Simulation summary

GaN(10-10), with one NH2 on each top Ga and one H on each top N, after replacing 1.0 NH2 per nm² by Br, reaction NH2(surface) + HBr(g) → Br(surface) + NH3(g), 0.99 nm² cell by HSE06//r²SCAN+rVV10 (remark: not checked against measurements) -> mean reaction energy (from zero up to this coverage) -1.19 eV
I-substituted H/4H-SiC(0001) (one H atop each outermost Si, 3.1 H per nm² replaced), reaction H(surface) + 1/2 I2(g) → I(surface) + 1/2 H2(g), simulation cell with a 0.98 nm² cross-section parallel to the surface by RPBE//r²SCAN+rVV10 (remark: r2SCAN+rVV10 missed its lab check on metals; on the hexagonally stacked one of this polytype's two terraces) -> mean reaction energy (from zero up to this coverage) -0.42 eV
initially bare tetragonal SrTiO3(001), SrO-ended, after replacing 9.9 O per nm² by S, reaction O(surface) + H2S(g) → S(surface) + H2O(g), 1.21 nm² cell by RPBE//r²SCAN+rVV10 (remark: not checked against measurements; the slab may be too thin; this coverage is unstable against its neighbours, or a lower structure was missed) -> mean reaction energy (from zero up to this coverage) 0.14 eV, mean reaction energy (from 7.4 per nm² up to this coverage) 0.95 eV
initially bare Rh(100), after adsorbing 10.5 S per nm², reaction H2S(g) → S(surface) + H2(g), 1.15 nm² cell by rev-vdW-DF2//r²SCAN+rVV10 (remark: r2SCAN+rVV10 missed its lab check; a rebuilt layer, which a real surface needn't reach; r2SCAN+rVV10's magnetism here may be an artefact) -> mean reaction energy (from zero up to this coverage) -1.88 eV
Cu(100) slab, initially bare, with F surface coverage of 3.9 atoms per square nanometre, reaction 1/2 F2(g) → F(surface), simulation cell with a 1.01 nm² cross-section parallel to the surface by rev-vdW-DF2//r²SCAN+rVV10 (remark: r2SCAN+rVV10 missed its lab check) -> mean reaction energy (from zero up to this coverage) -2.96 eV, mean reaction energy (from 1.0 per nm² up to this coverage) -2.95 eV
ZrN(100), bare before modification, with each of 4.8 N per nm² replaced by 2 O, reaction N(surface) + O2(g) → 2 O(surface) + 1/2 N2(g), simulation cell with a 0.84 nm² cross-section parallel to the surface by rev-vdW-DF2//r²SCAN+rVV10 (remark: not checked against measurements; a rebuilt layer, which a real surface needn't reach) -> mean reaction energy (from zero up to this coverage) -6.22 eV
initially bare Ge(100), with buckled dimers (p(2×2)), after adsorbing 4.7 I per nm², reaction I(g) → I(surface), 1.28 nm² cell by RPBE//r²SCAN+rVV10 (remark: r2SCAN+rVV10 missed its lab check on metals) -> mean reaction energy (from zero up to this coverage) -2.07 eV
initially bare β-Si3N4(10-10), after adsorbing 6.0 H per nm², reaction H(g) → H(surface), 1.32 nm² cell by r²SCAN+rVV10 (remark: not checked against measurements; a rebuilt layer, which a real surface needn't reach) -> mean reaction energy (from zero up to this coverage) -3.97 eV
Ru(10-10) slab, initially bare, with I surface coverage of 13.1 atoms per square nanometre, reaction 1/2 I2(g) → I(surface), simulation cell with a 0.92 nm² cross-section parallel to the surface by r²SCAN+rVV10 (remark: this method missed its lab check; a rebuilt layer, which a real surface needn't reach; its electronic state is in doubt; r2SCAN+rVV10's magnetism here may be an artefact) -> mean reaction energy (from zero up to this coverage) -1.36 eV, mean reaction energy (from 8.7 per nm² up to this coverage) 0.13 eV
Br adsorbed on clean GaAs(110), coverage 3.0 nm⁻², reaction 1/2 Br2(g) → Br(surface), simulation cell with a 1.35 nm² cross-section parallel to the surface by HSE06//r²SCAN+rVV10 (remark: r2SCAN+rVV10 missed its lab check on metals; a rebuilt layer, which a real surface needn't reach) -> mean reaction energy (from zero up to this coverage) -1.49 eV, mean reaction energy (from 1.5 per nm² up to this coverage) -1.76 eV
diamond(111), with one H on each top C atom, after replacing 13.7 H per nm² by F, reaction H(surface) + 1/2 F2(g) → F(surface) + 1/2 H2(g), simulation cell with a 0.88 nm² cross-section parallel to the surface by HSE06//r²SCAN+rVV10 (remark: r2SCAN+rVV10 missed its lab check on metals) -> mean reaction energy (from zero up to this coverage) -1.70 eV
initially pristine α-MoO3(010) with HF adsorbed at 5.4 nm⁻², reaction HF(g) → HF(surface, split or whole), simulation cell with a 1.29 nm² cross-section parallel to the surface by RPBE//r²SCAN+rVV10 (remark: not checked against measurements; a rebuilt layer, which a real surface needn't reach; the slab may be too thin) -> mean reaction energy (from zero up to this coverage) -0.30 eV, mean reaction energy (from 3.1 per nm² up to this coverage) -0.52 eV
Si(111)(2×2) + 19.5 F/nm², adsorbed on the bare adatom–rest-atom surface, reaction F(g) → F(surface), simulation cell with a 1.53 nm² cross-section parallel to the surface by HSE06//r²SCAN+rVV10 (remark: r2SCAN+rVV10 missed its lab check on metals; a rebuilt layer, which a real surface needn't reach) -> mean reaction energy (from zero up to this coverage) -5.05 eV
hexagonal La2O3(0001) surface, bare to begin with, after 5.8 O per nm² were each replaced by 2 Cl, reaction O(surface) + Cl2(g) → 2 Cl(surface) + 1/2 O2(g), simulation cell with a 1.20 nm² cross-section parallel to the surface by RPBE//r²SCAN+rVV10 (remark: not checked against measurements; a rebuilt layer, which a real surface needn't reach) -> mean reaction energy (from zero up to this coverage) -1.86 eV
F adsorbed on clean HfN(100), coverage 19.6 nm⁻², reaction F(g) → F(surface), simulation cell with a 0.81 nm² cross-section parallel to the surface by rev-vdW-DF2//r²SCAN+rVV10 (remark: not checked against measurements; a rebuilt layer, which a real surface needn't reach; the slab may be too thin) -> mean reaction energy (from zero up to this coverage) -5.66 eV
surface obtained from clean α-Al2O3(1-102) by exchanging 1.6 O/nm² for 2 F apiece, reaction O(surface) + 2 HF(g) → 2 F(surface) + H2O(g), simulation cell with a 1.22 nm² cross-section parallel to the surface by RPBE//r²SCAN+rVV10 (remark: not checked against measurements; a rebuilt layer, which a real surface needn't reach) -> mean reaction energy (from zero up to this coverage) -1.85 eV, mean reaction energy (from 0.8 per nm² up to this coverage) -1.90 eV